First-principles data

compound	system	theory	remark	result
Ni(100) (FM state) with B on one Ni site 3.4 Å deep	-	RPBE on rescaled rev-vdW-DF2 geometries	the same calculation in rev-vdW-DF2 missed its lab check on pure metals	substitution energy ΔE_sub (B source: BH₃ gas minus 3/2 H₂, Ni sink: bulk ferromagnetic Ni) -0.03 eV; seg. energy (ref. like site at depth 5.2 Å, negative favors this site) 0.03 eV
amorphous In-Ga-Zn oxide (In:Ga:Zn = 1:3:2)	Zn atom (bonded to 4 O; 3.87 Å from the defect) at an O vacancy (charge +2; the missing O was bonded to 1 Ga and 2 Zn; nearest metals Zn at 2.4 Å, Zn at 2.6 Å, Ga at 2.8 Å, Ga at 3.4 Å and Ga at 3.4 Å)	LAK on r²SCAN geometries	such values missed their lab check; a learned potential made the glass	nuclear quadrupole coupling constant C_Q of ⁶⁷Zn 14.8 MHz